First-principles data

Within ωB97M-V/C-PCM//B3LYP-D4, the aqueous cleavage of the Si-Si bond of SiH2-SiH2 in the ring SiH2(SiH2)4 (a cluster model of amorphous silicon) by F⁻ (3 additional explicit water molecules, 1 M etchant, associative mechanism) (remark: this method missed its lab check) is found to have a free energy of the product complex with respect to the isolated reactants at 25 °C of -42.1 kJ mol⁻¹.